Calculated properties

Formula	Space group	Functional	Remark	ΔH_f [eV per atom]
La2ScAg3	P4/mmm	r²SCAN+D3(BJ)+SOC	-	-0.24
NaCaSb	F-43m	MS0	-	-0.81
ZrCuAg	No. 129	GGA-PBEsol	-	-0.05
Y2CuIn	No. 225	PET-OMat-S (machine-learned potential)	-	-0.35
SrMgZnIn2	No. 119	WC	-	-0.29
Hf2SnN	No. 166	r²SCAN	doubtful	-1.02
CsKH2I4	No. 97	HSE	-	-0.89
Ag3PtCu2Al2	Fmmm	HSE	-	-0.22
In2GaAl2Sb5	No. 44	SCAN+rVV10	-	-0.15
In2Si2S3O3	No. 1	GGA-PBEsol	-	-1.23
BaSrMg2	No. 123	HSE	-	-0.05
ReAg8	I4/mmm	MACE-MPA-0 (machine-learned potential)	-	0.39
PbS2	I4/mcm	r²SCAN+SOC	-	-0.35
LiInP	No. 164	PET-OMat-S (machine-learned potential)	-	-0.45
ScCdGa	No. 187	DFT-LDA	-	-0.45
MgRu2ZnGa2	No. 164	HSE	-	-0.26